## Ge2Sc2Se5 [No. 164], 2D sheet, 1 layer thick
rev-vdW-DF2 results
ionization energy: 6.03 eV

## Cu2Al5 [P-1]
DFT-LDA results
volume: 14.3 Å³/atom

## GeSi3C3Sn [P3m1], (11-20) surface, 8.5 Å film
GGA-PBE results
ionization energy: 4.43 eV

## MoGeSi [No. 31]
r²SCAN results
density of states within about 0.4 eV of the Fermi level: 0.105 states/eV per atom